With PBEsol, we obtain for the V_Li⁰ defect (site 1 of 2) in LiO (space group P-62m) (36 atoms per supercell) an average outward movement of the atoms coordinating the defect site of 0.062 Å and a maximum host-atom displacement of 0.161 Å.
With PBEsol, we obtain for the (111) surface of L12 AuPd3 (space group Pm-3m) (11.3 Å film) a mean NN distance of 2.763 Å, a vertical distance between the film's topmost and bottommost nuclei of 9.186 Å and a smallest interatomic separation of 2.758 Å.
With PBEsol, we obtain for a sheet of Sn₃GeS₅Se₃ (remark: doubtful) an electron affinity χ of 5.4 eV.
Calculations on the (110) surface plane of Heusler LiPd₂Ga (d_slab = 10.5 Å) with PW91 (remark: doubtful: it includes the strain energy of another functional's geometry) yield a surface formation energy of 1.0 J/m^2.
With PBE, we obtain for HgZn₄Se₄Te (space group Imm2) a K0 of 50 GPa.
Calculations on a sheet of BiSb₃Se₄Te₂ (space group Pm) (1L nanosheet) with HSE06 yield a computed direct band gap of 1.511 eV.
With PBE, we obtain for the (001) surface plane of orthorhombic Ta₃N₅ (d_slab = 20.7 Å) a mean NN distance of 1.985 Å, a vertical distance between the film's topmost and bottommost nuclei of 19.50 Å and a smallest interatomic separation of 1.857 Å.
With PBE, we obtain for the (11-20) surface of ferroelectric LiTaO3 (space group R3c) (10.3 Å film) an E_vac − E_VBM of 6.8 eV.
With r²SCAN, we obtain for the Heᵢ⁰ defect in Sc₃Al₂N₅ (space group C2/m) (30 atoms per supercell) a maximum host-atom displacement of 0.116 Å.
Calculations on the (100) surface plane of ZrCoH₃ (space group Cmcm) (d_slab = 5.3 Å) with PBE yield a vertical distance between the film's topmost and bottommost nuclei of 3.990 Å and a smallest interatomic separation of 1.602 Å.
With LDA (VWN), we obtain for the (111) surface plane of L12 VPt₃ (d_slab = 6.8 Å) an electronic DOS in a window of about ±0.2 eV centered on the Fermi energy of 1.291 states/eV per atom, a spin polarisation near the Fermi level of 46.39 % and a maximum local spin moment of 1.151 μB.
With HSEsol, we obtain for a sheet of ZrTiSeS5 a computed band gap of 1.5 eV.
Calculations on the S_Cl defect in antiperovskite Na₃OCl (site fraction 1/8) with r²SCAN yield an a-axis length of 4.459 Å, an average of the 12 shortest interatomic distances from the doping site of 3.053 Å and a change in average atomic volume of 0.116 %.
Calculations on the Cr_Fe defect in FeNiSi₄ (space group R-3m) (site fraction 1/4) with PBE yield an electronic DOS in a window of about ±0.4 eV centered on the Fermi energy of 0.407 states/eV per atom.
With PBE+D3(BJ), we obtain for the Br_Se defect (site 2 of 2) in 3R-GaSe (7.14% Br doping, -1.5% biaxial strain in the (0001) plane) (remark: doubtful) a total magnetization of the cell of 0.271 μB and a maximum local spin moment of 0.007 μB.
With PBEsol, we obtain for Te substituting for Sb in Ga3PAsSb (space group P3m1) (25% Te) an a-axis length of 4.079 Å, a lattice parameter c of 9.977 Å, an average of the 4 shortest interatomic distances from the doping site of 2.689 Å and a change in average atomic volume of 1.232 %.